Formula; Symmetry; System; Functional; Remark; Result
TaC; Fm-3m; free-standing 0.61 nm diameter [111] nanowire, 20 atoms per repeat, as Ta10C10; PBEsol on rescaled r²SCAN geometries; not checked against measurements; "excess energy over the bulk crystal (0 K) 1.770 eV/atom; excess energy per nominal surface area (0 K) 3.90 J/m²"
NbSi2; P6222, no. 180; free-standing 0.59 nm diameter [2-1-10] nanowire, Nb3Si6 per period, 9 atoms in total; PBEsol on rescaled r²SCAN geometries; "not checked against measurements; partly reconstructed from the ideal cut"; "excess energy over the bulk crystal (0 K) 1.419 eV/atom; excess energy per nominal surface area (0 K) 2.31 J/m²"
ScAl; Pm-3m, no. 221; free-standing 1.85 nm thick (111) film, 19 atomic layers, symmetric Al termination; DFT-r2SCAN; not checked against measurements; "excess energy over the bulk crystal (0 K, surplus atoms referred to Al metal) 0.205 eV/atom; excess energy per nominal surface area (0 K, surplus atoms referred to Al metal) 1.58 J/m²"
W2N; I41/amd, no. 141; free-standing 0.79 nm thick (001) film, 12 atomic layers, W termination top and bottom, bulk-truncated d_12(W–N) = 0.14 Å; RPBE on rescaled r²SCAN geometries; not checked against measurements; "excess energy over the bulk crystal (0 K) 0.335 eV/atom; excess energy per nominal surface area (0 K) 1.71 J/m²"
PtAl2; Fm-3m, no. 225; free-standing 0.63 nm thick (110) film, number of atomic layers N = 3; DFT-r2SCAN; not checked against measurements; "excess energy over the bulk crystal (0 K) 0.523 eV/atom; excess energy per nominal surface area (0 K) 1.53 J/m²"
Ru2Si; Pnma, no. 62; free-standing 0.93 nm diameter [010] nanowire, Ru14Si7 per period, 21 atoms in total; DFT-r2SCAN; "not checked against measurements; magnetic here, unlike the bulk, perhaps spuriously"; "excess energy over the bulk crystal (0 K) 0.953 eV/atom; excess energy per nominal surface area (0 K) 2.73 J/m²"
Al3Hf; I4/mmm, no. 139; free-standing 0.79 nm diameter [110] nanowire, D0_22, 16-atom repeat unit (Al12Hf4); DFT-r2SCAN; "not checked against measurements; magnetic here, unlike the bulk, perhaps spuriously"; "excess energy over the bulk crystal (0 K) 0.977 eV/atom; excess energy per nominal surface area (0 K) 1.82 J/m²"
VSi2; P6222, no. 180; free-standing 1.05 nm thick (0001) film, number of atomic layers N = 5; DFT-r2SCAN; "not checked against measurements; magnetic here, unlike the bulk, perhaps spuriously"; "excess energy over the bulk crystal (0 K) 0.309 eV/atom; excess energy per nominal surface area (0 K) 2.09 J/m²"
Ni2Al3; P-3m1, no. 164; free-standing 0.61 nm diameter [10-10] nanowire, Al9Ni6 per period, 15 atoms in total; RPBE on rescaled r²SCAN geometries; not checked against measurements; "excess energy over the bulk crystal (0 K) 0.986 eV/atom; excess energy per nominal surface area (0 K) 1.73 J/m²"
Ta2Si; I4/mcm, no. 140; free-standing 0.29 nm thick (110) film, 3 atomic layers, Ta termination top and bottom, bulk-truncated d_12(Ta–Si) = 0.75 Å; DFT-r2SCAN; "not checked against measurements; the relaxation wasn't fully converged; magnetic here, unlike the bulk, perhaps spuriously"; "excess energy over the bulk crystal (0 K, surplus atoms referred to diamond Si) 1.699 eV/atom; excess energy per nominal surface area (0 K, surplus atoms referred to diamond Si) 2.47 J/m²"
Re; P63/mmc, no. 194; free-standing 0.74 nm diameter [2-1-10] nanowire, 8 atoms per unit cell; RPBE on rescaled r²SCAN geometries; "not checked against measurements; partly reconstructed from the ideal cut"; "excess energy over the bulk crystal (0 K) 1.582 eV/atom; excess energy per nominal surface area (0 K) 3.12 J/m²"
Cu3Al; Pmmn, no. 59; free-standing 0.74 nm diameter [001] nanowire, with a the shorter of a and b, 16 atoms per period, composition Al4Cu12; PBEsol on rescaled r²SCAN geometries; not checked against measurements; "excess energy over the bulk crystal (0 K) 0.799 eV/atom; excess energy per nominal surface area (0 K) 1.98 J/m²"
PdSi; Pnma, no. 62; free-standing 1.68 nm thick (100) film, 24 atomic layers, Si termination top and bottom, bulk-truncated d_12(Si–Pd) = 0.97 Å; PBEsol on rescaled r²SCAN geometries; not checked against measurements; "excess energy over the bulk crystal (0 K) 0.196 eV/atom; excess energy per nominal surface area (0 K) 1.80 J/m²"
ZrN; Fm-3m, no. 225; free-standing 2.29 nm thick (100) film, number of atomic layers N = 10; PBEsol on rescaled r²SCAN geometries; not checked against measurements; "excess energy over the bulk crystal (0 K) 0.103 eV/atom; excess energy per nominal surface area (0 K) 1.59 J/m²"
Ru2Al3; I4/mmm, no. 139; free-standing 1.09 nm diameter [110] nanowire, Al18Ru12 per period, 30 atoms in total; DFT-r2SCAN; "not checked against measurements; magnetic here, unlike the bulk, perhaps spuriously"; "excess energy over the bulk crystal (0 K) 0.802 eV/atom; excess energy per nominal surface area (0 K) 2.59 J/m²"
Ti; P63/mmc, no. 194; free-standing 0.59 nm diameter [10-10] nanowire, 8 atoms per unit cell; PBEsol on rescaled r²SCAN geometries; "not checked against measurements; partly reconstructed from the ideal cut"; "excess energy over the bulk crystal (0 K) 1.572 eV/atom; excess energy per nominal surface area (0 K) 2.19 J/m²"
TiAl; P4/mmm, no. 123; free-standing 2.95 nm thick (110) film, slab of 21 atomic layers with two Al-terminated surfaces, Miller indices based on the 4-atom cell; PBEsol on rescaled r²SCAN geometries; not checked against measurements; "excess energy over the bulk crystal (0 K, surplus atoms referred to Al metal) 0.095 eV/atom; excess energy per nominal surface area (0 K, surplus atoms referred to Al metal) 1.41 J/m²"
Al3Ir; P63/mmc, no. 194; free-standing 1.35 nm diameter [2-1-10] nanowire, Al30Ir10 per period, 40 atoms in total; DFT-r2SCAN; not checked against measurements; "excess energy over the bulk crystal (0 K) 0.483 eV/atom; excess energy per nominal surface area (0 K) 1.71 J/m²"
RhSi; Pnma, no. 62; free-standing 0.84 nm diameter [001] nanowire, Rh13Si13 per period, 26 atoms in total; RPBE on rescaled r²SCAN geometries; "not checked against measurements; partly reconstructed from the ideal cut"; "excess energy over the bulk crystal (0 K) 0.723 eV/atom; excess energy per nominal surface area (0 K) 1.75 J/m²"
Ta2N; P-3m1; free-standing 0.79 nm diameter [0001] nanowire, 18 atoms per repeat, as Ta12N6; PBEsol on rescaled r²SCAN geometries; not checked against measurements; "excess energy over the bulk crystal (0 K) 1.378 eV/atom; excess energy per nominal surface area (0 K) 3.29 J/m²"